NaYRuH6 (space group F-43m), -2.4% biaxial (111) strain at constant perpendicular cell length; r²SCAN; ε_s 10.9
BiSBr (space group P21/m), +0.8% biaxial strain in the (100) plane; HSE06+D3; unit cell dimension a 6.102 Å; unit cell dimension b 4.125 Å; cell parameter along the c axis 7.435 Å; mass density 5.696 g/cm³; mean NN distance 2.738 Å; d_min(S–first shell) 2.600 Å; vs observed: unstrained BiSBr (Pnma): density 6.83 g/cm³ (298 K, X-ray)
Na2CaGeCl6 (space group R3), -1.5% equibiaxial strain in (0001); GGA-PBEsol; volume per atom 25.0 Å³ per atom
ordered In0.25Ga0.75As (space group Pmm2), +1% biaxial (010) strain at constant perpendicular cell length; r²SCAN; lowest optical-branch frequency at the BZ center (negative for an imaginary mode) 59.62 cm⁻¹